{"compound": "decomposition of surface-bound CHCHCO to surface-bound CCHCO and hydrogen adatom on Ru(0001)", "method": "optB88-vdW//rev-vdW-DF2", "remark": "the same calculation in rev-vdW-DF2 missed its lab check", "barrier height from the adsorbed reactant to the transition state [eV]": 0.42}
{"compound": "the reaction Mo(CH2CHCH2)* → Mo(CH2CCH2)* + H* on Mo(321)", "method": "RPBE//rev-vdW-DF2", "barrier height from the adsorbed reactant to the transition state [eV]": 1.01}
{"compound": "the reaction CF2C(O)CHC(CF)O* → CC(O)CHC(CF2)O* + F* on Cu(111)", "method": "optB88-vdW//rev-vdW-DF2", "remark": "the same calculation in rev-vdW-DF2 missed its lab check", "barrier height from the adsorbed reactant to the transition state [eV]": 0.61}
{"compound": "COOH dissociation into CO and OH on the Si-terminated (011) surface of IrSi (lattice axes b < a < c)", "method": "rev-vdW-DF2", "remark": "this method missed its lab check; the saddle is mainly another motion than the bond's breaking", "barrier height from the adsorbed reactant to the transition state [eV]": 0.99}
{"compound": "SiHCH₃* fragmentation step giving CH₃* + SiH* on a NiSi(111) slab with an Ni/Si mixed termination", "method": "optB88-vdW//rev-vdW-DF2", "remark": "the same calculation in rev-vdW-DF2 missed its lab check", "barrier height from the adsorbed reactant to the transition state [eV]": 1.07}
{"compound": "cyclo[CH(SiI₂)CHCHCHCH](a) → Cp(a) + SiI₂(a) step on a TaSi₂(101̄2) slab with Si termination", "method": "rev-vdW-DF2", "remark": "this method missed its lab check", "barrier height from the adsorbed reactant to the transition state [eV]": 1.13}
{"compound": "elementary step CHNH₂* + * → NH₂* + CH* on Ni(111)", "method": "RPBE//rev-vdW-DF2", "barrier height from the adsorbed reactant to the transition state [eV]": 0.85}
{"compound": "the reaction AlBr2* → AlBr* + Br* on Al-terminated Al3Ti(110)", "method": "rev-vdW-DF2", "remark": "this method missed its lab check", "barrier height from the adsorbed reactant to the transition state [eV]": 0.33}
{"compound": "the reaction CHNH2* → CNH2* + H* on Al/Ni-terminated NiAl(110)", "method": "optB88-vdW//rev-vdW-DF2", "remark": "the same calculation in rev-vdW-DF2 missed its lab check", "barrier height from the adsorbed reactant to the transition state [eV]": 1.05}
{"compound": "the reaction SiCl3I* → SiCl3* + I* on Si-terminated C49-TiSi2(021) (axes a < c < b)", "method": "r2SCAN+rVV10//rev-vdW-DF2", "remark": "the same calculation in rev-vdW-DF2 missed its lab check", "barrier height from the adsorbed reactant to the transition state [eV]": 0.25, "Ea,app (from the gas-phase reactant) [eV]": -0.19}
{"compound": "the reaction CH3N(CH)CH3* → CH3N(C)CH3* + H* on Al/Rh-terminated RhAl(110)", "method": "optB88-vdW//rev-vdW-DF2", "remark": "the same calculation in rev-vdW-DF2 missed its lab check", "barrier height from the adsorbed reactant to the transition state [eV]": 0.56}
{"compound": "dissociation of adsorbed SiF₂I into adsorbed SiF₂ and I on the Co/Si-terminated CoSi(100) surface", "method": "rev-vdW-DF2", "remark": "this method missed its lab check", "barrier height from the adsorbed reactant to the transition state [eV]": 0.19}
{"compound": "Ta(CH₃O)(NH)* decomposition to Ta(NH)* and CH₃O* over the N-terminated (101̄1) facet of epsilon-TaN", "method": "optB88-vdW//rev-vdW-DF2", "remark": "the same calculation in rev-vdW-DF2 missed its lab check", "barrier height from the adsorbed reactant to the transition state [eV]": 0.92}
{"compound": "OSiO* → SiO* + O* on the Si-terminated tetragonal MoSi₂(112) surface", "method": "RPBE//rev-vdW-DF2", "remark": "the surface itself rearranges", "barrier height from the adsorbed reactant to the transition state [eV]": 1.30}
{"compound": "cyclo[CH₂CH₂CH₂CH₂CH₂CH]_ads → cyclo[CH₂CH₂CH₂CH₂CHCH]_ads + H_ads at the rhodium (211) surface", "method": "r2SCAN+rVV10//rev-vdW-DF2", "remark": "the same calculation in rev-vdW-DF2 missed its lab check; the slab's lower magnetic state isn't used", "barrier height from the adsorbed reactant to the transition state [eV]": 0.12}
{"compound": "CH₃NC(CH₃)NCH₂* ⟶ CH₃NC(CH₃)NCH* + H* dissociation on the mixed Ru/Si-terminated (110) facet of RuSi (CsCl type)", "method": "rev-vdW-DF2", "remark": "this method missed its lab check", "barrier height from the adsorbed reactant to the transition state [eV]": 0.76, "Ea,app (from the gas-phase reactant) [eV]": -1.64}